[rev-vdW-DF2//r²SCAN+rVV10] α-cristobalite SiO2(101) surface with 4.9 single silanol groups/nm², reaction Y-O-H* + GaMe3 → Y-O-GaMe2* + CH4 (next cycle's ligand exchange; following O-H* + YCp3 → O-Y(C5H5)2* + CpH and then O-Y(C5H5)2* + H2O → O-Y(C5H5)(OH)* + CpH and then O-Y(C5H5)(OH)* + H2O → O-Y(OH)2* + CpH; the grafted Y is bonded to three O and one OH of the surface), 1.63 nm² cell (remark: r2SCAN+rVV10 missed its lab check on barriers; a surface group had already gained or lost an atom, unlike in the equation; the starting fragment isn't quite the equation's): energy barrier relative to the adsorbed reactants = 1.28 eV, barrier height measured from the separated reactants = 0.07 eV, reverse activation energy relative to the adsorbed products = 1.53 eV
[RPBE//r²SCAN+rVV10] Si(110):F (1 F per top Si), etch step (*Si)(*SiF)2SiF + HCl(g) → (*Si)(*SiF)SiClF + *SiHF (HCl breaking the Si-Si chain bond), 1.25 nm² cell (remark: r2SCAN+rVV10 missed its lab check on barriers): activation barrier relative to the adsorbed reactants = 1.98 eV, energy of the transition state with respect to the infinitely separated reactants = 2.12 eV, reverse barrier = 1.15 eV, overall reaction barrier, taken as the greatest climb from any state to one after it = 2.12 eV
[HSE06-D3(BJ)//r²SCAN+rVV10 with a CCSD(T) cluster correction] (2×1)-reconstructed Ge(100) surface with each dimer atom capped by a single H, etch step (*Ge)2(*GeH)Ge• + HCl(g) → (*Ge)2(*GeH)GeCl + H(g) (the dangling bond taking Cl from HCl), 1.28 nm² cell (remark: this method missed its lab check on barriers; semilocal DFT tends to lower or remove radicals' barriers): activation barrier relative to the adsorbed reactants = 1.28 eV, energy of the transition state with respect to the infinitely separated reactants = 1.08 eV, reverse activation energy relative to the adsorbed products = 0.23 eV, maximum energy increase from any state to any later state along the reaction path, counting desorption = 1.28 eV
[HSE06-D3(BJ)//r²SCAN+rVV10] β-Si3N4(0001) functionalized with 6.0 NH2 and 6.0 NH per square nanometer, reaction N-H* + SiHMe(OEt)2 → N-SiHMe(OEt)* + EtOH (first ligand exchange), 1.50 nm² cell (remark: r2SCAN+rVV10 missed its lab check on barriers; a higher saddle may lie on the way): energy barrier relative to the adsorbed reactants = 1.32 eV, barrier height measured from the separated reactants = 0.54 eV, reverse activation energy relative to the adsorbed products = 0.77 eV, overall barrier height including desorption, max(E_j − E_i) over all states i and later states j = 1.32 eV